At the hybrid DFT (HSE06) level, a (100)-oriented surface of CrNbO4 [I-4m2] (film 3.9 angstroms in thickness) (remark: doubtful: this k-mesh is coarse for a metal) shows an E_vac − E_VBM of 7.16 eV. According to PBE0@PBE, a two-dimensional crystal of Bi2Ge2Se5 [P-3m1] (layer count 2) has an E_vac − E_VBM of 5.84 eV. According to PBE+D3(BJ), a (11-20)-oriented surface of wurtzite AsGa (film 4.1 angstroms in thickness) has an E_vac − E_VBM of 5.49 eV. When AsGa (F-43m) is measured, the ionisation energy is 5.56 eV. According to DFT (LDA), a (001)-oriented surface of halite (ClNa) (film 5.6 angstroms in thickness) has an E_vac − E_VBM of 6.78 eV. When ClNa (Fm-3m) is measured, the ionisation energy is 8.54 eV (photoelectric threshold). At the DFT (LDA) level, a (110)-oriented surface of rock-salt AlN (film 7.2 angstroms in thickness) shows an E_vac − E_VBM of 4.67 eV. Experimentally, AlN (P63mc) has an ionisation energy of 9.5 eV (air-exposed epitaxial film, unchanged after sputter and anneal, synchrotron ARUPS). At the DFT (LDA) level, a two-dimensional crystal of PSi [C2/m] (layer count 2) shows an E_vac − E_VBM of 5.51 eV. At the WC level, a (100)-oriented surface of tetragonal LaO4V (film 11.3 angstroms in thickness) shows an E_vac − E_VBM of 6.93 eV. According to DFT (LDA), the (10-11) surface of hexagonal La2O2S [P-3m1] (6.2 Å film) has an E_vac − E_VBM of 5.00 eV. According to optB88-vdW, the (11-20) surface of GeSi5 [P3m1] (3.9 Å film, hydrogen-capped) has an E_vac − E_VBM of 5.29 eV. At the DFT (r2SCAN) level, a (001)-oriented surface of pyrite-type RuS2 [Pa-3] (film 5.6 angstroms in thickness) shows an E_vac − E_VBM of 5.15 eV. At the vdW-DF2 level, a (010)-oriented surface of ordered Ge0.75Sn0.25 [P2_1/m] (H-passivated thin film, t = 6.2 Å) shows an E_vac − E_VBM of 5.28 eV. At the HSE06@PBE level, a two-dimensional crystal of GaS [P-6m2] (1 monolayer) shows an E_vac − E_VBM of 6.73 eV. Experimentally, GaS (P63/mmc) has an ionisation energy of 6.5 eV. At the DFT-PBEsol level, a (11-20)-oriented surface of AlAsInP [P3m1] (film 6.1 angstroms in thickness) shows an E_vac − E_VBM of 5.38 eV. At the DFT-PBEsol level, a (010)-oriented surface of orthorhombic Cl2Pb (film 4.5 angstroms in thickness) shows an E_vac − E_VBM of 7.16 eV. At the DFT (LDA) level, the (11-20) surface of wurtzite CdO [P63mc] (7.3 Å film) shows an E_vac − E_VBM of 6.32 eV. According to DFT (r2SCAN), a (11-20)-oriented surface of InLiO2 [R-3m] (film 9.5 angstroms in thickness) has an E_vac − E_VBM of 5.67 eV.